Within r2SCAN meta-GGA, ordered In<sub>0.375</sub>Ga<sub>0.5</sub>Al<sub>0.125</sub>N (#6) is found to have a calculated band gap of 1.15 eV. Fe<sub>3</sub>Ga<sub>2</sub>Si<sub>4</sub> (#63) was studied in HSE06 hybrid DFT, where its calculated band gap equals 0.00 eV. Within HSE06 hybrid DFT, delafossite copper indium oxide (#166) ([1-100]–[11-20] shear strain: +4.5%) (remark: doubtful: the k-points may have missed a band edge, or a crossing of bands) is found to have a calculated band gap of 1.69 eV. Within HISS, ZrTi4Se10 (P-3m1) (at 1 GPa) (remark: doubtful) is found to have a calculated band gap of 0.39 eV. Be<sub>8</sub>Ta<sub>3</sub>Ti (#69) was studied in HSE06 hybrid DFT, where its calculated band gap equals 0.00 eV. Within HSEsol, zinc-blende cadmium selenide is found to have a calculated band gap of 1.42 eV. When it is measured, the band gap is 1.7 eV (sphalerite, 300 K, direct). D019 WCo<sub>3</sub> (#194) (+1.2% equibiaxial strain in (0001)) was studied in HSE06 hybrid DFT, where its calculated band gap equals 0.00 eV. CaMg5Se6 (C2/m) (+1.6% biaxial strain in the (100) plane, other dimensions held) was studied in WC, where its calculated band gap equals 2.12 eV.